Within DD-r²SCAN, Cu on Si's site in zinc-blende SiGe [F-43m] (an ordered alloy, net spin 1 μB at charge -2 and 0 μB at charge -3) (remark: such values missed their lab check) is found to have an emission bandwidth at 0 K for hole capture by a center of charge -3 of 0.09 eV. Within r²SCAN on HSE06 geometries, Ta_{Ti} in rutile TiO2 (charge 0, spin 1/2, about C2v symmetry, nucleus: Ti with 6 O at 1.86 to 2.03 Å, 2.86 Å from the atom with the most spin, the higher in isotropic coupling's size of 2 such) (remark: not checked against measurements; the defect's images may have set the spin's place) is found to have a ⁴⁷Ti quadrupolar coupling constant of 22.2 MHz. Within HISS, Pt on Si's site next to S on Si's site in diamond cubic Si [Fd-3m] (net spin 1 μB at charge +1 and 2 μB at charge 0) (remark: the spin is unsure; such barriers missed their lab check, and real ones can be far lower) is found to have a Marcus barrier height for electron trapping at the defect with charge +1 of 0.34 eV and a Marcus-theory energy barrier to hole capture, initial charge 0 of 0.91 eV. Within DFT-PBEsol, the band of the Mg-O stretch of OH2 bonded to Mg (one mode per cell) at the reacting site before the step Mg-O-H* + HfCl4 → Mg-O-HfCl3* + HCl (earlier: MgCp2 binds at O-H and loses Cp as CpH, then H2O replaces the grafted group's Cp with OH, releasing CpH) on α-cristobalite SiO2(101) with a single-silanol density of 4.9 nm⁻² (1.6 nm² surface cell) (remark: other bonds also changed, which the equation doesn't show) is found to have an average interatomic distance in the bonds that stretch of 1.995 Å.